Calculated properties

Q: What does DFT-PBE give for Ce2B7C (Pmc21, orthorhombic)?
A: The bulk modulus B_0 is 194 GPa.

Task: estimate the DFT-PBE result for NaNbB4 (P6/mmm).
Answer: bulk modulus B_0 140 GPa

Q: What does r2SCAN+rVV10 give for Cu3SbSe3 (Pnma, orthorhombic)?
A: The bulk modulus B_0 is 61 GPa.

Q: What does DFT-r2SCAN give for LiNiN (P4/mmm)?
A: The bulk modulus B_0 is 97 GPa.

Q: What does DFT-r2SCAN give for ScWB4 (Pmmm)?
A: The bulk modulus B_0 is 266 GPa.

Q: What does DFT-r2SCAN give for ZnRh2Te4 (C2/m, monoclinic) (nonmagnetic calculation)?
A: The bulk modulus B_0 is 68 GPa.

Q: What does DFT-PBE give for Sc3SnB (Pm-3m, cubic)?
A: The bulk modulus B_0 is 83 GPa.

Task: estimate the DFT-r2SCAN result for CeRuRh2B (P4/mmm, tetragonal).
Answer: bulk modulus B_0 201 GPa

Task: estimate the DFT-r2SCAN result for YMgB6 (Cmmm, orthorhombic).
Answer: bulk modulus B_0 147 GPa

Task: estimate the r2SCAN+rVV10 result for Cu2S (P43212).
Answer: bulk modulus B_0 108 GPa

Task: estimate the DFT-PBE result for Lu2Hf2SiS3 (P63/mmc, hexagonal) (nonmagnetic calculation).
Answer: bulk modulus B_0 105 GPa

Task: estimate the DFT-r2SCAN result for HfAg (P4/nmm).
Answer: bulk modulus B_0 127 GPa